LaF3(0001), ligand transfer F* + SiF2Cl2 → Cl* + SiF3Cl, which hands Cl to a top La atom (originally bonded to 9 F), 1.33 nm² cell by r2SCAN+rVV10 (remark: other bonds change too) => transition-state Bader charge of the reacting La atom 2.37 e, transition-state Bader charge of the reacting F atom -0.88 e, transition-state Bader charge of the reacting Si atom 3.26 e, transition-state Bader charge of the reacting Cl atom -0.73 e